When the Fe interstitial (Feᵢ) in zinc-blende Si₀.₅Ge₀.₅ [F4̄3m] (an ordered alloy, charge +1, spin 3/2, about C3v symmetry, nucleus: Si with 4 Ge at 2.38 to 2.44 Å and 1 Fe at 2.50 Å, 2.5 Å from the atom with the most spin) is calculated with HSE06 hybrid DFT, the Voronoi spin population of the atom is 0.004 electrons, the l = 0 projected spin population in the atom's PAW sphere is -0.002 electrons, the p contribution to the site's PAW-sphere spin magnetisation is -0.002 electrons and the d-projected spin magnetization within the atom's PAW sphere is 0.003 electrons. We ran DFT (PBEsol) on the band of the rock of SiH2 bonded to Si (mixed with the wag of SiH2 bonded to Si; one mode per cell) at the reacting site after the step Si2H6(g) → Si2H5* + H* (at the two atoms of one dimer (bare Si and bare Si)) on clean Si0.75Ge0.25(001)-2×1 (A_cell = 2.4 nm²) (remark: not checked against measurements; the product may have lower forms) and found that its per-cell infrared absorption intensity for light polarized normal to the surface is 9.3 km/mol. When a C atom (in CH3Cl3Ta; bonded to 3 H and Ta) of the adsorbed product of the step O-TaCl4* + AlMe3 → O-TaMeCl3* + AlMe2Cl (earlier: TaCl5 binds at O-H and loses Cl as HCl) on (101)-oriented α-cristobalite SiO₂ with a single-silanol surface concentration of 4.9 × 10¹⁴ cm⁻² (adsorption density 0.61 nm⁻²) is calculated with r²SCAN ΔSCF on r²SCAN+rVV10 geometries (remark: its lab check passed, but had no case like this; the product may have lower forms), the binding energy E_b of the carbon 1s level with respect to the vacuum level of the surface without adsorbates (calibrated to one measured line) is 289.62 eV. We ran LAK on r²SCAN geometries on an O atom (bonded to 1 In and 2 Ga; 3.51 Å from the defect) at interstitial H (charge +1; as a hydroxyl; nearest metals Ga at 2.5 Å, In at 2.6 Å, In at 2.7 Å, In at 2.9 Å and Ga at 2.9 Å) in amorphous InGaZnO4 (remark: such values missed their lab check; a learned potential made the glass; includes a lasting rearrangement of the glass; the sign means little, as η is near 1) and found that its C_Q(¹⁷O) is -2.76 MHz. When an O atom (bonded to 2 In and 1 Ga at 1.92 to 2.13 Å) in amorphous In-Ga-Zn oxide (In:Ga:Zn = 10:1:1) (defect-free, quenched sample 2) is calculated with LAK on r²SCAN geometries (remark: such values missed their lab check; a learned potential made the glass), the C_Q(¹⁷O) is 4.54 MHz. When the extrinsic Frank partial in cubic indium monoarsenide [F4̄3m] (b = 1/3⟨111⟩, ξ = ⟨110⟩, SF plane (111), best core geometry from the search, dipole configuration under periodic boundary conditions, core spacing 22 Å) is calculated with r2SCAN meta-GGA (remark: not checked against measurements; the cell has little or no gap, so it may not be converged), the smallest bond angle in the arsenic-core dislocation structure is 75 degrees and the θ_max at the As core is 144 degrees. When the Σ11 (113)[1-10] symmetric tilt grain boundary in bcc W is calculated with PBEsol + SOC + Landauer transport (remark: the same calculation in r2SCAN missed its lab check), the resistance-area product is 1.53 fΩ m², the average reflection probability R is 55.0 % and the area-normalised Landauer conductance, G/A is 0.3601 ×10¹⁵ S/m². We ran r²SCAN+rVV10 on a vacuum-separated HfO₂ (101) slab containing 5 cation planes and constructed from the tetragonal structure (space group P42/nmc) (indexed with a = 3.6 Å, b = 3.6 Å, c = 5.2 Å, 2 × (O → 2 F) per 45 Å² surface cell on each side) (remark: not checked against measurements; it may have no barrier to the lower form; only metastable) and found that its mean F–cation distance for F atoms bonded to 1 cation at the surface is 1.89 Å, its mean q_Bader of surface F bound to 1 cation is -0.66 e, its average bond length of 2-fold coordinated surface F is 2.16 Å, its average q_Bader of surface F bound to 2 cations is -0.76 e, its average bond length of 3-fold coordinated surface F is 2.33 Å and its average q_Bader of surface F bound to 3 cations is -0.77 e. We ran HSE06 hybrid DFT on a pair made of C-site Cl and the F interstitial (Cl_C–Fᵢ) in 4H-carborundum (minimum-energy configuration at every charge state) (remark: not checked against measurements) and found that its thermodynamic transition level ε(+1/0) relative to the valence band maximum at a hydrostatic volumetric strain of -1.5% is 2.476 eV, its thermodynamic transition level ε(+1/0) relative to the valence band maximum at a hydrostatic volumetric strain of +1.5% is 2.443 eV, its CTL (+1/0) referenced to the valence band edge, -2% in-plane biaxial strain on (001) is 2.453 eV, its CTL (+1/0) referenced to the valence band edge, +2% in-plane biaxial strain on (001) is 2.270 eV, its (+1/0) charge transition level above the VBM at -1% strain under uniaxial stress along [100], most favorable defect orientation is 2.393 eV and its (+1/0) charge transition level above the VBM at +1% strain under uniaxial stress along [100], most favorable defect orientation is 2.394 eV. We ran harmonic free energies on optB88-vdW//rev-vdW-DF2 on layer of N adatoms on the (0001) surface of Ru (lateral cell area: 1.02 nm²) (remark: rough, and ignores reactions) and found that its steady coverage at thermodynamic equilibrium under 10 Pa N₂ at 200 °C is 3.9 per nm², its steady coverage at thermodynamic equilibrium under 10 Pa N₂ at 300 °C is 3.9 per nm² and its steady coverage at thermodynamic equilibrium under 10 Pa N₂ at 400 °C is 3.9 per nm². We ran HSE06 hybrid DFT on monoclinic Hf₀.₅Zr₀.₅O₂ of space group P21/c doped with Gd (6.25% of cation sites) and Ga (6.25% of cation sites), compensated by vacancies on 3.12% of O sites (relaxed lattice parameters and positions (zero stress), one Hf₁₄Zr₁₄Gd₂Ga₂O₆₂ SQS, no configurational averaging) (remark: not checked against measurements) and found that its mean optical dielectric constant is 4.28. When an N atom (bonded to N and C, and to Rh of the surface) of intact adsorbed benzotriazole on pristine rhodium (111) substrate (adsorption density 1.01 nm⁻²) is calculated with r²SCAN ΔSCF on r²SCAN+rVV10 geometries (remark: its lab check passed, but had no case like this), the N 1s XPS peak position on a Fermi-referenced binding-energy scale calibrated with one measured line is 398.55 eV. When orthorhombic Al₅Br₂La₄ [Cmmm] (r²SCAN geometry, c < a < b setting) is calculated with HSE06 hybrid DFT, the ballistic conductance per unit area across the (111) plane is 0.173 ×10¹⁵ S/m². We ran optB88-vdW//rev-vdW-DF2 on a cubic rhodium aluminide(100) slab [Pm3̄m] (outer planes as cut: Al/Rh/Al/Rh at depths of 0.0/1.5/3.0/4.5 Å) (remark: not checked against measurements) and found that its specific surface energy (at mid-range chemical potentials) is 2.70 J m⁻². When NH₂ adsorbed on PtSi(011) with Si termination (axes b < a < c) (lateral cell area: 1.58 nm²) is calculated with r²SCAN+rVV10//rev-vdW-DF2 (remark: not checked against measurements; the surface itself rearranges), the adsorbate formation energy averaged over the layer, 10.1 nm⁻², with chemical potentials set by NH₃(g) and H₂(g) is -0.76 eV. We ran scalar-relativistic ωB97M-V on an isolated V⁰–Ni⁰ atom pair (CM-frame energies, classical scattering off the repulsive wall of the lowest electronic state found) (remark: not checked against measurements) and found that its elastic momentum-transfer cross section Q_m at 100 eV is 3.00 Å², its elastic momentum-transfer cross section Q_m at 300 eV is 1.87 Å², its elastic momentum-transfer cross section Q_m at 1000 eV is 1.01 Å² and its elastic momentum-transfer cross section Q_m at 3000 eV is 0.531 Å².